Calculated properties

formula & functional & shortest adsorbate-to-substrate Si–Al bond distance [Å] & longest carbon-silicon bond length in the adsorbate [Å] \\
\hline
Si(CH3)3 adsorbed on Al/Cu-terminated η2-CuAl(001) (axes b < c < a) & rev-vdW-DF2 & 2.47 & 1.90 \\